{"formula": "Li2InBiBr6", "sg": "R-3", "xc": "DFT (PBEsol)", "remark": "without LO-TO splitting", "top zone-centre optical mode [cm⁻¹]": 251}